Computed values

Q: What does B3LYP-D4/C-PCM with 12 explicit outer waters give for aqueous [Co(NO3)(OH)(H2O)4]⁺ (octahedral, singlet, ligand bound by 1 O; ligand, in any protonation state: nitrate)?
A: The mean cobalt–ligand oxygen bond length is 1.943 Å, the Co–O(H) bond length (avg.) is 1.870 Å, the average Co–OH₂ bond length is 1.933 Å, the number of H-bonds donated to outer-shell waters is 8 and the number of H-bonds accepted by the solute from the outer waters is 4.